First-principles data

SevenNet-0 (machine-learned potential) run on ordered MnSe0.75S0.25 in P-43m, lattice parameters set to Mg4Se3S values finished: isotropic aggregate V_P = 4.345 km s⁻¹, transverse sound velocity v_t of the polycrystalline aggregate = 1.976 km s⁻¹, Θ_D (elastic) = 223.8 K
MACE-MPA-0 (machine-learned potential) run on Ir2Ag3Cu2 in C2/m finished: G_H = 38.60 GPa, polycrystalline Young's modulus (Hill) = 105.2 GPa, VRH Poisson's ratio = 0.362, isotropic aggregate V_P = 3.716 km s⁻¹, transverse sound velocity v_t of the polycrystalline aggregate = 1.727 km s⁻¹, Θ_D (elastic) = 233.2 K